Relaxed structures from a DFT study of these cases:
- an O vacancy with added 2 H near the interface of nitrided SiO2 on the polar faces of 4H-SiC
- an O vacancy near the interface of nitrided SiO2 on the polar faces of 4H-SiC

They can include metastable forms and reference structures, such as a clean host or a free molecule. Learned potentials proposed many of the starting structures, and made any amorphous part.

A periodic cell (C83H5N13O61Si122, charge +2), relaxed in r2SCAN:
284
Lattice="11.0972 0 0 -0.4268 11.089 0 -0.4669 -0.38 26.8402" pbc="T T T"
C 7.973 0.705 0.518
C 6.239 6.509 0.546
C 2.011 2.059 0.704
C 3.26 7.292 0.679
C 0.231 7.963 0.67
C 10.138 2.947 0.75
N 7.069 3.61 0.849
C 1.202 5.054 0.834
N 8.334 8.786 0.829
N 5.382 9.558 0.845
N 4.975 1.362 0.9
N 9.201 5.822 0.896
N 2.426 10.249 0.925
N 10.521 10.969 0.864
N 4.148 4.28 0.97
Si 7.072 10.01 1.23
Si 1.557 0.324 1.347
Si 9.721 1.122 1.291
Si 6.631 1.794 1.35
Si 7.902 7.124 1.309
Si 4.989 7.85 1.26
Si 1.989 8.565 1.344
Si 10.027 9.288 1.263
Si 4.105 10.738 1.35
Si 3.726 2.579 1.368
Si 0.77 3.326 1.418
Si 5.745 4.857 1.388
Si 2.916 5.525 1.422
Si 8.836 4.07 1.464
Si -0.075 6.288 1.466
C 1.557 0.377 3.229
C 9.671 1.139 3.184
C 6.696 1.873 3.204
C 3.693 2.588 3.245
C 5.846 4.83 3.232
C 7.942 7.043 3.181
C 4.971 7.775 3.169
C 1.977 8.499 3.223
C 10.103 9.236 3.168
C 7.112 10.033 3.151
C 4.122 10.734 3.229
C 0.729 3.334 3.272
C 8.806 4.094 3.269
C 2.857 5.565 3.277
C -0.153 6.283 3.283
Si 6.673 8.301 3.834
Si 8.82 10.487 3.828
Si 6.254 0.136 3.866
Si 3.266 0.864 3.889
Si 0.287 1.602 3.88
Si 8.394 2.34 3.881
Si 5.4 3.093 3.878
Si 2.437 3.829 3.911
Si 10.544 4.557 3.917
Si 7.525 5.34 3.894
Si 4.56 6.071 3.889
Si 1.576 6.793 3.908
Si 9.655 7.545 3.865
Si 3.693 9.009 3.863
Si 0.701 9.739 3.865
C 9.662 7.536 5.748
C 6.682 8.282 5.734
C 8.821 10.483 5.725
C 6.261 0.143 5.755
C 3.273 0.873 5.771
C 0.285 1.609 5.759
C 8.396 2.355 5.756
C 5.418 3.1 5.757
C 2.431 3.835 5.781
C 10.529 4.57 5.777
C 7.539 5.328 5.763
C 4.566 6.062 5.765
C 1.566 6.791 5.781
C 3.697 9.004 5.758
C 0.707 9.736 5.753
Si 1.565 0.37 6.395
Si 9.676 1.11 6.386
Si 6.69 1.864 6.406
Si 3.712 2.601 6.405
Si 0.72 3.334 6.405
Si 8.815 4.088 6.396
Si 5.835 4.826 6.412
Si 2.859 5.563 6.41
Si -0.15 6.308 6.4
Si 7.961 7.052 6.404
Si 4.981 7.785 6.407
Si 1.991 8.516 6.418
Si 10.099 9.258 6.397
Si 7.115 10.001 6.391
Si 4.125 10.731 6.408
C 1.571 0.367 8.266
C 9.675 1.107 8.256
C 6.692 1.866 8.286
C 3.721 2.607 8.275
C 0.722 3.341 8.274
C 8.812 4.093 8.259
C 5.835 4.824 8.291
C 2.866 5.566 8.279
C -0.149 6.313 8.268
C 7.967 7.047 8.289
C 4.981 7.78 8.291
C 1.992 8.514 8.306
C 10.104 9.261 8.284
C 7.113 9.997 8.279
C 4.127 10.73 8.296
Si -0.13 -0.104 8.929
Si 7.972 0.632 8.927
Si 4.984 1.369 8.937
Si 2.022 2.082 8.885
Si 10.08 2.842 8.861
Si 7.117 3.596 8.932
Si 4.131 4.33 8.946
Si 1.151 5.1 8.887
Si 9.254 5.809 8.928
Si 6.26 6.55 8.94
Si 0.278 8.025 8.947
Si 8.398 8.775 8.932
Si 5.407 9.498 8.942
Si 3.276 7.283 8.954
Si 2.417 10.239 8.953
C 2.035 2.073 10.742
C 10.076 2.841 10.706
C 1.156 5.113 10.745
C -0.119 -0.094 10.83
C 7.976 0.638 10.819
C 4.982 1.371 10.828
C 7.127 3.602 10.821
C 9.261 5.806 10.825
C 6.265 6.549 10.831
C 8.403 8.784 10.822
C 5.403 9.489 10.838
C 4.137 4.333 10.851
C 3.27 7.275 10.857
C 0.269 8.022 10.851
C 2.414 10.233 10.86
Si 0.722 3.34 11.155
Si 9.699 1.148 11.435
Si 6.689 1.877 11.446
Si 8.855 4.069 11.44
Si 7.98 7.053 11.44
Si 1.581 0.399 11.507
Si 3.695 2.604 11.469
Si 5.855 4.827 11.484
Si 2.837 5.546 11.499
Si -0.131 6.282 11.493
Si 4.976 7.756 11.497
Si 1.974 8.499 11.493
Si 10.108 9.284 11.478
Si 7.108 10.005 11.456
Si 4.13 10.731 11.469
C 0.728 3.335 12.877
C 9.718 1.176 13.329
C 6.676 1.89 13.314
C 7.991 7.065 13.303
C 7.102 10.017 13.341
C 3.683 2.616 13.379
C 8.893 4.057 13.357
C 5.898 4.838 13.397
C 2.822 5.509 13.442
C -0.136 6.259 13.448
C 4.961 7.729 13.417
C 1.959 8.489 13.377
C 10.105 9.316 13.385
C 4.13 10.719 13.36
C 1.587 0.422 13.498
Si 0.35 1.843 13.902
Si 8.4 2.364 13.929
Si 2.205 3.74 13.9
Si -0.381 4.387 13.908
Si 7.657 5.338 13.934
Si 3.676 8.989 13.939
Si 8.799 10.558 13.945
Si 6.248 0.168 13.961
Si 3.331 0.895 14.027
Si 5.417 3.136 14.005
Si 9.668 7.591 13.971
Si 6.691 8.271 13.977
Si 4.553 5.97 14.076
Si 1.559 6.736 14.1
Si 0.71 9.749 14.081
C 0.725 3.301 15.199
O 7.951 5.464 15.549
H 6.704 8.266 15.457
O 8.392 2.195 15.569
O 3.48 8.95 15.563
O 8.558 10.739 15.581
N 6.302 0.422 15.709
O 3.646 0.983 15.653
O 4.587 5.699 15.722
N 9.496 7.786 15.686
N 5.377 3.119 15.769
N 0.728 9.434 15.83
N 1.627 6.802 15.883
Si 7.932 0.757 16.199
Si 5.062 1.483 16.324
H 0.707 3.275 16.288
Si 2.127 8.446 16.306
Si 8.998 6.318 16.444
O 10.372 5.444 16.699
Si -0.631 8.79 16.72
Si 5.043 4.513 16.764
Si 0.605 6.268 17.207
O 0.013 7.693 17.749
O 7.955 0.855 17.781
O 6.175 5.147 17.76
O 8.282 6.734 17.805
O 2.577 8.423 17.836
O 3.943 3.965 17.874
O 9.771 9.719 17.857
O 4.934 1.557 17.951
Si 6.935 6.318 18.577
O 1.117 5.663 18.654
O 6.007 7.642 18.713
Si 4.028 2.631 18.805
O 0.311 0.668 18.88
O 2.556 2.007 19.024
Si 7.646 0.374 19.277
O 6.064 10.32 19.332
Si 10.033 10.487 19.252
Si 2.483 8.855 19.372
O 2.103 10.425 19.402
Si 1.762 0.749 19.604
Si 5.56 8.817 19.733
O 9.027 -0.219 19.844
O 7.508 5.812 20.009
O 3.971 8.761 19.985
O 7.409 1.727 20.138
Si 0.733 6.369 20.097
O 1.448 7.846 20.133
O 4.621 2.887 20.297
O 10.205 6.207 20.388
O -0.355 9.81 20.592
O 9.006 3.838 20.903
Si 8.827 5.467 20.884
O 6.227 8.42 21.146
O 1.475 0.851 21.216
Si 7.973 2.662 21.34
O 1.415 5.639 21.402
Si 5.203 2.675 21.785
Si 0.267 10.653 21.849
O 6.645 3.4 21.932
O 5.472 1.105 22.138
O 7.73 10.217 22.265
O 8.432 5.899 22.414
O 8.649 1.725 22.489
Si 6.591 9.115 22.527
O 10.605 0.026 22.831
O 1.318 9.873 22.825
Si 9.038 0.242 23.009
O 4.231 3.218 22.956
Si 1.566 5.829 22.986
O 5.333 9.832 23.249
O 2.596 7.003 23.429
Si 5.307 0.263 23.5
O 7.083 7.962 23.507
O 2.114 4.496 23.689
O 0.136 6.138 23.696
Si 7.766 6.545 23.715
O 3.752 0.273 23.861
Si 3.413 3.731 24.233
Si 2.097 10.372 24.157
O 8.696 0.018 24.608
O 6.731 5.603 24.565
O 6.175 0.893 24.756
O 8.926 6.851 24.792
Si 3.142 7.573 24.831
Si 10.333 6.143 25.008
O 4.743 7.317 24.968
O 2.701 9.107 24.961
O 1.551 0.167 25.111
O 0.018 2.271 25.174
O 2.75 2.567 25.159
O 4.41 4.658 25.153
O 8.273 2.405 25.349
O 9.915 4.57 25.427
Si 7.631 0.86 25.475
Si 5.414 5.915 25.451
Si 1.48 1.686 25.662
Si 9.77 2.957 25.758
O 2.551 6.715 26.1
O -0.098 7.135 26.128
H 0.805 4.684 26.585
H 6.657 3.248 26.66
H 8.77 5.375 26.71

A periodic cell (C83H5N13O61Si122, charge +2), relaxed in r2SCAN:
284
Lattice="11.0972 0 0 -0.4268 11.089 0 -0.4669 -0.38 26.8402" pbc="T T T"
C 7.972 0.713 0.521
C 6.253 6.493 0.526
C 2.011 2.054 0.709
C 3.271 7.286 0.689
C 0.229 7.954 0.678
C 10.126 2.939 0.756
C 1.208 5.047 0.838
N 8.338 8.787 0.825
N 5.386 9.555 0.842
N 4.982 1.367 0.903
N 7.074 3.592 0.919
N 9.197 5.814 0.901
N 2.432 10.245 0.924
N 10.526 10.962 0.866
N 4.162 4.271 0.962
Si 7.075 10.024 1.231
Si 9.718 1.12 1.29
Si 6.65 1.878 1.335
Si 7.92 7.12 1.308
Si 4.994 7.854 1.273
Si 1.993 8.562 1.345
Si 10.029 9.287 1.27
Si 1.56 0.318 1.353
Si 3.736 2.575 1.368
Si 0.757 3.32 1.423
Si 8.736 4.026 1.444
Si 5.811 4.769 1.374
Si 2.933 5.508 1.428
Si 4.116 10.752 1.353
Si -0.086 6.27 1.47
C 1.559 0.373 3.233
C 9.671 1.135 3.187
C 6.693 1.857 3.216
C 3.695 2.586 3.248
C 5.838 4.837 3.239
C 7.941 7.037 3.178
C 4.977 7.771 3.171
C 1.979 8.494 3.222
C 10.104 9.232 3.172
C 7.114 10.03 3.152
C 4.125 10.73 3.232
C 0.729 3.33 3.276
C 8.815 4.089 3.27
C 2.86 5.561 3.28
C -0.152 6.278 3.285
Si 6.678 8.299 3.834
Si 8.82 10.487 3.829
Si 6.258 0.139 3.868
Si 3.27 0.864 3.889
Si 0.286 1.599 3.88
Si 8.388 2.34 3.881
Si 5.408 3.09 3.879
Si 2.438 3.823 3.912
Si 10.535 4.549 3.915
Si 7.526 5.325 3.891
Si 4.565 6.062 3.89
Si 1.577 6.787 3.906
Si 9.656 7.538 3.864
Si 3.695 9.008 3.862
Si 0.703 9.736 3.866
C 9.662 7.533 5.749
C 6.683 8.279 5.736
C 8.821 10.481 5.728
C 6.261 0.138 5.761
C 3.275 0.871 5.774
C 0.285 1.606 5.762
C 8.397 2.352 5.762
C 5.418 3.098 5.762
C 2.431 3.833 5.783
C 10.531 4.568 5.78
C 7.54 5.326 5.766
C 4.565 6.061 5.769
C 1.566 6.788 5.781
C 3.698 9.001 5.758
C 0.709 9.733 5.755
Si 1.566 0.369 6.395
Si 9.676 1.109 6.386
Si 6.691 1.861 6.406
Si 3.714 2.6 6.405
Si 0.721 3.333 6.404
Si 8.816 4.085 6.396
Si 5.836 4.825 6.411
Si 2.86 5.561 6.41
Si -0.15 6.304 6.399
Si 7.961 7.048 6.403
Si 4.981 7.782 6.407
Si 1.992 8.513 6.416
Si 10.098 9.256 6.396
Si 7.115 9.998 6.393
Si 4.127 10.729 6.409
C 1.571 0.366 8.269
C 9.675 1.106 8.259
C 6.692 1.865 8.29
C 3.721 2.606 8.278
C 0.722 3.34 8.277
C 8.813 4.092 8.263
C 5.836 4.824 8.294
C 2.865 5.566 8.282
C -0.149 6.313 8.27
C 7.967 7.046 8.292
C 4.982 7.78 8.294
C 1.993 8.514 8.308
C 10.104 9.26 8.286
C 7.114 9.995 8.283
C 4.127 10.729 8.299
Si -0.13 -0.104 8.929
Si 7.972 0.631 8.928
Si 4.985 1.369 8.937
Si 2.022 2.082 8.885
Si 10.08 2.841 8.862
Si 7.117 3.595 8.931
Si 4.132 4.33 8.945
Si 1.15 5.1 8.886
Si 9.254 5.808 8.927
Si 6.26 6.549 8.94
Si 0.279 8.025 8.946
Si 8.399 8.774 8.933
Si 5.408 9.498 8.942
Si 3.276 7.283 8.953
Si 2.418 10.238 8.953
C 2.035 2.074 10.744
C 10.076 2.842 10.709
C 1.155 5.114 10.747
C -0.12 -0.092 10.833
C 7.976 0.639 10.823
C 4.982 1.372 10.83
C 7.127 3.602 10.824
C 9.261 5.807 10.828
C 6.265 6.55 10.834
C 8.403 8.785 10.826
C 5.403 9.49 10.842
C 4.137 4.334 10.854
C 3.27 7.276 10.859
C 0.269 8.024 10.854
C 2.414 10.235 10.863
Si 0.722 3.341 11.154
Si 9.698 1.149 11.436
Si 6.689 1.878 11.446
Si 8.855 4.07 11.439
Si 7.98 7.054 11.441
Si 1.58 0.401 11.505
Si 3.695 2.605 11.468
Si 5.856 4.828 11.483
Si 2.836 5.547 11.497
Si -0.131 6.283 11.493
Si 4.976 7.758 11.497
Si 1.974 8.502 11.493
Si 10.108 9.286 11.478
Si 7.109 10.006 11.458
Si 4.13 10.733 11.469
C 0.728 3.337 12.878
C 9.717 1.178 13.335
C 6.676 1.892 13.318
C 7.992 7.067 13.307
C 7.102 10.019 13.347
C 3.682 2.618 13.381
C 8.894 4.059 13.359
C 5.898 4.84 13.401
C 2.821 5.512 13.443
C 4.961 7.732 13.42
C 1.959 8.494 13.381
C 10.104 9.32 13.39
C 4.129 10.722 13.363
C 1.586 0.425 13.501
C -0.135 6.262 13.453
Si 0.35 1.846 13.904
Si 8.4 2.367 13.931
Si 2.205 3.743 13.899
Si -0.381 4.39 13.906
Si 7.658 5.34 13.934
Si 3.677 8.993 13.939
Si 6.247 0.17 13.961
Si 3.328 0.898 14.027
Si 5.415 3.137 14.002
Si 9.669 7.595 13.97
Si 6.691 8.273 13.978
Si 8.797 10.562 13.951
Si 4.551 5.974 14.071
Si 1.561 6.742 14.098
Si 0.707 9.755 14.08
C 0.725 3.305 15.2
H 6.704 8.266 15.46
O 8.388 2.201 15.574
O 7.958 5.464 15.552
O 3.482 8.96 15.566
O 8.553 10.745 15.591
N 6.298 0.424 15.713
O 3.64 0.985 15.657
O 4.579 5.704 15.722
N 9.502 7.788 15.69
N 5.371 3.12 15.77
N 0.724 9.446 15.835
N 1.634 6.816 15.886
Si 7.925 0.764 16.202
Si 5.057 1.484 16.323
H 0.707 3.279 16.289
Si 2.127 8.464 16.305
Si 9.008 6.318 16.439
O 10.382 5.447 16.71
Si -0.63 8.795 16.724
Si 5.034 4.514 16.753
Si 0.614 6.279 17.201
O 7.932 0.874 17.789
O 6.167 5.155 17.75
O 8.292 6.732 17.804
O 0.017 7.699 17.757
O 2.57 8.467 17.841
O 3.943 3.97 17.878
O 9.766 9.72 17.868
O 4.93 1.557 17.955
O 1.146 5.672 18.645
Si 6.935 6.32 18.554
O 6.028 7.653 18.719
Si 4.043 2.641 18.809
O 0.35 0.66 18.871
O 2.578 2.024 19.088
Si 10.045 10.502 19.249
Si 7.652 0.399 19.289
Si 2.497 8.87 19.382
O 6.092 10.323 19.376
O 2.137 10.442 19.468
Si 1.776 0.758 19.637
Si 5.575 8.816 19.745
O 9.054 -0.15 19.847
O 7.505 5.791 19.986
O 3.988 8.752 19.986
Si 0.754 6.378 20.08
O 1.465 7.853 20.138
O 7.386 1.75 20.162
O 4.678 2.92 20.289
O 10.216 6.207 20.34
O -0.361 9.813 20.594
Si 8.848 5.465 20.817
O 9.005 3.841 20.912
O 1.442 0.863 21.241
O 6.223 8.398 21.17
Si 7.982 2.661 21.363
O 1.396 5.644 21.405
Si 5.208 2.675 21.784
Si 0.254 10.647 21.862
O 6.659 3.408 22.017
O 5.472 1.112 22.138
O 7.725 10.227 22.242
O 8.459 5.94 22.352
O 8.671 1.722 22.49
Si 6.581 9.144 22.526
O 1.316 9.865 22.824
O 10.591 -0.012 22.858
O 4.223 3.243 22.935
Si 9.028 0.235 23.03
Si 1.538 5.836 22.99
O 5.328 9.844 23.255
O 2.578 7.002 23.429
Si 5.302 0.28 23.513
O 7.098 7.997 23.532
Si 7.837 6.617 23.628
O 2.09 4.502 23.694
O 0.101 6.15 23.693
O 3.741 0.283 23.834
H 6.526 4.698 23.854
Si 3.377 3.708 24.22
Si 2.097 10.373 24.153
O 6.653 5.54 24.344
O 8.64 -0.007 24.605
O 6.163 0.921 24.751
O 8.869 6.756 24.827
Si 3.146 7.576 24.822
O 4.761 7.287 24.912
O 2.735 9.113 24.943
Si 10.333 6.108 25.035
O 1.554 0.151 25.114
O 2.74 2.544 25.137
O 4.424 4.627 25.109
O 0.024 2.253 25.175
O 8.307 2.394 25.292
O 9.936 4.544 25.425
Si 7.616 0.885 25.496
Si 5.332 5.9 25.516
Si 1.474 1.667 25.68
Si 9.774 2.929 25.776
O 2.593 6.706 26.093
O -0.121 7.142 26.117
H 0.812 4.669 26.589
H 8.757 5.356 26.72

A periodic cell (C83H5N13O61Si122, charge +2), relaxed in r2SCAN:
284
Lattice="11.0972 0 0 -0.4268 11.089 0 -0.4669 -0.38 26.8402" pbc="T T T"
C 7.975 0.719 0.52
C 6.264 6.481 0.517
C 2.02 2.057 0.708
C 3.281 7.284 0.689
C 0.236 7.943 0.69
N 8.361 8.783 0.741
C 10.133 2.937 0.751
C 1.199 5.053 0.837
N 5.389 9.561 0.838
N 4.989 1.374 0.902
N 7.082 3.602 0.912
N 9.235 5.794 0.937
N 2.438 10.244 0.925
N 10.546 10.972 0.868
N 4.16 4.273 0.96
Si 9.727 1.141 1.292
Si 6.657 1.905 1.335
Si 7.976 6.953 1.299
Si 5.008 7.841 1.27
Si 2.004 8.552 1.35
Si 10.132 9.312 1.309
Si 7.028 10.083 1.255
Si 1.583 0.332 1.355
Si 3.739 2.58 1.365
Si 0.759 3.326 1.417
Si 8.774 4.101 1.403
Si 5.813 4.759 1.367
Si 2.921 5.507 1.425
Si 4.113 10.763 1.352
Si -0.165 6.239 1.454
C 7.131 10.022 3.14
C 1.567 0.375 3.234
C 9.678 1.137 3.185
C 6.7 1.859 3.214
C 3.7 2.588 3.246
C 5.844 4.839 3.235
C 7.943 7.056 3.168
C 4.982 7.772 3.166
C 1.985 8.495 3.225
C 10.102 9.232 3.176
C 4.133 10.731 3.229
C 0.734 3.332 3.274
C 8.82 4.083 3.26
C 2.864 5.562 3.278
C -0.139 6.28 3.289
Si 6.68 8.292 3.829
Si 8.83 10.497 3.831
Si 6.262 0.146 3.863
Si 3.278 0.868 3.89
Si 0.293 1.605 3.88
Si 8.397 2.352 3.876
Si 5.413 3.094 3.877
Si 2.441 3.826 3.909
Si 10.535 4.554 3.911
Si 7.538 5.321 3.882
Si 4.569 6.061 3.886
Si 1.576 6.784 3.904
Si 9.665 7.525 3.863
Si 3.701 9.008 3.861
Si 0.717 9.739 3.87
C 9.666 7.535 5.748
C 6.687 8.282 5.731
C 8.826 10.482 5.726
C 6.269 0.137 5.755
C 3.281 0.872 5.774
C 0.291 1.607 5.761
C 8.403 2.353 5.76
C 5.424 3.099 5.76
C 2.436 3.834 5.782
C 10.536 4.568 5.78
C 7.546 5.329 5.76
C 4.57 6.063 5.766
C 1.573 6.79 5.782
C 3.703 9.003 5.756
C 0.712 9.734 5.754
Si 1.571 0.371 6.394
Si 9.68 1.113 6.385
Si 6.698 1.863 6.403
Si 3.719 2.602 6.404
Si 0.725 3.336 6.403
Si 8.821 4.087 6.393
Si 5.842 4.827 6.407
Si 2.865 5.563 6.408
Si -0.144 6.304 6.397
Si 7.965 7.05 6.401
Si 4.986 7.783 6.405
Si 1.997 8.512 6.416
Si 10.102 9.256 6.396
Si 7.119 9.998 6.391
Si 4.133 10.729 6.407
C 1.575 0.367 8.268
C 9.68 1.107 8.258
C 6.696 1.865 8.288
C 3.725 2.607 8.277
C 0.726 3.341 8.276
C 8.816 4.093 8.261
C 5.84 4.825 8.292
C 2.87 5.567 8.281
C -0.145 6.314 8.27
C 7.971 7.048 8.289
C 4.986 7.78 8.292
C 1.997 8.515 8.307
C 10.108 9.261 8.285
C 7.118 9.996 8.281
C 4.132 10.73 8.297
Si -0.126 -0.103 8.928
Si 7.976 0.632 8.926
Si 4.989 1.37 8.935
Si 2.026 2.083 8.884
Si 10.083 2.842 8.86
Si 7.121 3.596 8.929
Si 4.136 4.331 8.944
Si 1.154 5.101 8.886
Si 9.258 5.809 8.926
Si 6.264 6.55 8.938
Si 0.282 8.026 8.946
Si 8.402 8.775 8.932
Si 5.412 9.498 8.941
Si 3.28 7.283 8.952
Si 2.422 10.239 8.952
C 2.037 2.075 10.743
C 10.078 2.842 10.708
C 1.158 5.114 10.747
C -0.117 -0.092 10.833
C 7.979 0.639 10.822
C 4.985 1.372 10.829
C 7.129 3.603 10.823
C 9.264 5.808 10.827
C 6.268 6.551 10.833
C 8.406 8.785 10.825
C 5.406 9.491 10.841
C 4.139 4.335 10.853
C 3.272 7.277 10.859
C 0.272 8.024 10.854
C 2.417 10.235 10.862
Si 0.724 3.341 11.153
Si 9.701 1.15 11.436
Si 6.692 1.879 11.445
Si 8.857 4.071 11.438
Si 7.983 7.054 11.44
Si 1.583 0.401 11.505
Si 3.697 2.606 11.467
Si 5.858 4.828 11.482
Si 2.838 5.548 11.496
Si -0.129 6.284 11.493
Si 4.979 7.758 11.496
Si 1.977 8.502 11.493
Si 10.11 9.286 11.479
Si 7.111 10.007 11.457
Si 4.133 10.733 11.468
C 0.729 3.337 12.878
C 9.718 1.179 13.335
C 6.677 1.892 13.317
C 7.993 7.068 13.307
C 7.103 10.019 13.346
C 3.683 2.618 13.379
C 8.895 4.059 13.359
C 5.9 4.84 13.4
C 2.822 5.512 13.443
C 4.962 7.732 13.42
C 1.96 8.494 13.382
C 10.105 9.32 13.391
C 4.13 10.722 13.362
C 1.587 0.425 13.5
C -0.134 6.262 13.453
Si 0.352 1.846 13.903
Si 8.401 2.367 13.932
Si 2.206 3.743 13.899
Si -0.38 4.39 13.906
Si 7.66 5.34 13.934
Si 3.678 8.993 13.94
Si 6.248 0.17 13.96
Si 3.33 0.898 14.025
Si 5.416 3.137 14.001
Si 9.67 7.594 13.972
Si 6.692 8.273 13.978
Si 8.798 10.563 13.952
Si 4.552 5.974 14.07
Si 1.562 6.741 14.101
Si 0.709 9.754 14.081
C 0.726 3.305 15.2
H 6.705 8.267 15.459
O 8.388 2.2 15.575
O 7.959 5.464 15.552
O 3.482 8.958 15.567
O 8.553 10.745 15.592
N 6.297 0.424 15.712
O 3.639 0.984 15.656
O 4.578 5.703 15.72
N 9.501 7.788 15.693
N 5.371 3.119 15.769
N 0.725 9.445 15.836
N 1.632 6.814 15.89
Si 7.923 0.764 16.203
Si 5.056 1.483 16.321
H 0.708 3.28 16.289
Si 2.126 8.462 16.307
Si 9.006 6.319 16.443
O 10.38 5.448 16.716
Si -0.63 8.796 16.727
Si 5.03 4.513 16.752
Si 0.612 6.278 17.209
O 7.926 0.873 17.791
O 6.161 5.152 17.751
O 8.285 6.731 17.806
O 0.016 7.7 17.76
O 2.569 8.463 17.844
O 3.936 3.967 17.872
O 9.767 9.722 17.871
O 4.926 1.556 17.953
Si 6.929 6.317 18.556
O 1.139 5.673 18.656
O 6.02 7.65 18.723
Si 4.038 2.64 18.806
O 0.342 0.664 18.882
O 2.575 2.02 19.091
Si 7.645 0.399 19.292
Si 10.039 10.503 19.255
Si 2.49 8.866 19.385
O 6.086 10.32 19.381
O 2.127 10.438 19.466
Si 1.772 0.756 19.643
Si 5.568 8.813 19.748
O 9.047 -0.151 19.849
O 7.494 5.786 19.99
O 3.981 8.753 19.991
Si 0.74 6.379 20.091
O 1.457 7.852 20.143
O 7.378 1.748 20.167
O 4.676 2.924 20.282
O 10.198 6.208 20.333
O -0.369 9.813 20.601
Si 8.837 5.463 20.822
O 8.991 3.838 20.926
O 1.442 0.857 21.248
O 6.215 8.392 21.174
Si 7.967 2.658 21.372
O 1.355 5.654 21.432
Si 5.188 2.681 21.784
Si 0.249 10.645 21.87
O 6.644 3.407 22.026
O 5.455 1.119 22.14
O 7.731 10.209 22.244
O 8.455 5.947 22.356
O 8.65 1.711 22.498
Si 6.574 9.139 22.528
O 1.308 9.858 22.832
O 10.586 -0.009 22.866
O 4.188 3.253 22.918
Si 9.021 0.227 23.034
Si 1.492 5.847 23.02
O 5.329 9.851 23.257
O 2.564 6.995 23.438
Si 5.293 0.284 23.514
O 7.077 7.992 23.545
Si 7.822 6.61 23.633
O 2.05 4.505 23.711
O 0.07 6.188 23.733
O 3.732 0.279 23.835
H 6.524 4.678 23.835
Si 3.345 3.708 24.211
Si 2.095 10.364 24.159
O 6.635 5.525 24.322
O 8.621 -0.025 24.61
O 6.153 0.926 24.753
O 8.831 6.777 24.849
Si 3.139 7.566 24.826
O 4.756 7.272 24.927
O 2.745 9.108 24.946
O 1.553 0.134 25.127
O 2.726 2.533 25.123
O 4.404 4.616 25.101
Si 10.285 6.095 25.079
O 0.008 2.218 25.178
O 8.305 2.389 25.289
O 9.962 4.518 25.372
Si 7.609 0.897 25.491
Si 5.328 5.874 25.507
Si 1.464 1.658 25.677
Si 9.771 2.939 25.773
O 2.578 6.707 26.099
O -0.151 7.165 26.128
H 0.797 4.666 26.588
H 7.939 8.385 26.553
